Calculated properties

Calculations on M'-LuTaO4 with r²SCAN yield a dω/dP of the highest-frequency phonon of 2.8 cm-1/GPa, a mode gamma of the highest-energy phonon of 0.40 and a bulk modulus of 114 GPa.

With r²SCAN, we obtain for wurtzite GaAs (space group P63mc) (at 300 kelvin) a κL of 38 W m⁻¹ K⁻¹, a kL (no isotope scattering) of 39 W m⁻¹ K⁻¹, a κph with boundary scattering for 100 nm grains of 15 W m⁻¹ K⁻¹, a lattice contribution to the thermal diffusivity of 22 mm²/s, an isochoric heat capacity per unit volume of 1.69 MJ/(m³ K) and a mode-heat-capacity-weighted average anharmonic linewidth as a percentage of frequency of 0.48. In the lab, GaAs (F-43m) shows a thermal conductivity of 46 W/(m K) (typical value).

With r²SCAN, we obtain for cubic HfFeIrGa (space group F-43m) (at 600 kelvin) a κL of 5.5 W m⁻¹ K⁻¹, a kL (no isotope scattering) of 5.6 W m⁻¹ K⁻¹, a κph with boundary scattering for 100 nm grains of 4.3 W m⁻¹ K⁻¹, a lattice contribution to the thermal diffusivity of 2.0 mm²/s, an isochoric heat capacity per unit volume of 2.79 MJ/(m³ K) and a mode-heat-capacity-weighted average anharmonic linewidth as a percentage of frequency of 1.1.

Calculations on tetragonal SrLaAlO4 (space group I4mm) with r²SCAN yield a maximum longitudinal piezoelectric modulus e of 1.51 C/m2, a highest longitudinal piezoelectric charge constant d of 8.8 pC/N, a max. shear d coefficient of 10.1 pC/N, an unsigned hydrostatic piezo coefficient dh of 2.3 pC/N, a highest longitudinal piezoelectric coefficient g of 50.3 mV m/N and a square of the maximum thickness-mode electromechanical coupling factor of 5.2 %.

With r²SCAN, we obtain for IrSn2 (space group Fm-3m) a λe-ph of 0.48, a relative contribution of the three lowest phonon branches to λ of 50 %, a SC transition temperature (Tc) of 0.64 K, a superconducting Tc from anisotropic theory of 0.67 K, a superconducting transition temperature from the McMillan formula of 0.75 K and a critical temperature Tc estimated with the Allen–Dynes equation of 0.76 K. In the lab, IrSn2 (Fm-3m) shows a superconducting temperature of 0.78 K.

Calculations on orthorhombic K2ZnTe2 (space group Ibam) (at 300 kelvin) with r2SCAN+rVV10 yield a phonon frequency at 50% of cumulative κ_lat (grain size 100 nm) of 32 cm-1 and a phonon frequency at 90% of cumulative κ_lat (grain size 100 nm) of 86 cm-1.

With r²SCAN, we obtain for rhombohedral In6TeO12 (space group R-3) a dω/dP of the highest-frequency phonon of 5.5 cm-1/GPa, a mode gamma of the highest-energy phonon of 1.30, a minimum of −∂ln ωi/∂ln V over modes with ωi ≥ 50 cm-1 of 0.89 and a bulk modulus of 171 GPa.

With r²SCAN, we obtain for MgHfO3 (space group R3c) an average total dielectric constant (electronic + ionic) of 15.8, a mean energy ⟨ħω⟩ of the polar phonon modes of 81 meV and a ⟨ħω_ph⟩ of 46 meV.

With r2SCAN+rVV10, we obtain for monoclinic NH4LiPO3F (space group P21/c) an upper limit of the phonon spectrum of 3387 cm-1, a frequency of the highest longitudinal optical (LO) mode at the Γ point of 3387 cm-1, a DOS-weighted average phonon frequency ωav of 954 cm-1, a Debye temperature from the mean phonon frequency of 1829 K, a widest gap in the phonon density of states of 1302 cm-1 and a vibrational zero-point energy of 177.3 meV atom⁻¹.

Calculations on monoclinic Ca3CoIrO6 (space group C2/c) with r2SCAN+U yield an average vibrational frequency of the calcium atoms of 210 cm-1, an average vibrational frequency of the cobalt atoms of 174 cm-1, an average vibrational frequency of the iridium atoms of 194 cm-1 and an average vibrational frequency of the oxygen atoms of 395 cm-1.

With r²SCAN, we obtain for monoclinic Na2Cu2ZrS4 (space group C2/m) a u_rms(Zr) along a at 298 K of 0.093 Å, a b-axis RMS displacement of Zr at 298 K of 0.089 Å, a root-mean-square displacement of zirconium along the c axis at 298 K of 0.096 Å, a u_rms(S) along a at 298 K of 0.095 Å, a b-axis RMS displacement of S at 298 K of 0.095 Å and a root-mean-square displacement of sulfur along the c axis at 298 K of 0.096 Å.

With r²SCAN, we obtain for monoclinic Sr3Sc2MoO9 (space group C2/m) a formation enthalpy of -3.23 eV per atom.